First-principles data

We ran PBEsol on Pb substituting for In in RaIn2P2 in P63/mmc (1 in 12) (remark: doubtful) and found that its total magnetic moment per cell is 0.334 Bohr magnetons and its highest spin magnetic moment among all atomic sites is 0.037 Bohr magnetons.
When Cl substituting for S (site 3 of 3) in ZrPtS3Se in P3m1 (1 in 12) is calculated with rev-vdW-DF2 (remark: doubtful), the total magnetic moment per cell is 0.328 Bohr magnetons and the highest spin magnetic moment among all atomic sites is 0.052 Bohr magnetons.